First-principles data

At the r2SCAN with HSE06 band edges level, a Zn substitutional on Ga in wurtzite GaN (remark: further charges may be stable) shows a trap level Et − Ev (-/0) of 0.56 eV and a trap depth Ec − Et (-/0) of 2.63 eV. When GaN (P63mc) is measured, the defect level above the valence band is 0.37 eV (for Zn, acceptor, one of several Zn levels) and the defect level above the valence band is 1.42 eV (for Zn, acceptor, deepest of four Zn levels, low-temperature photoluminescence).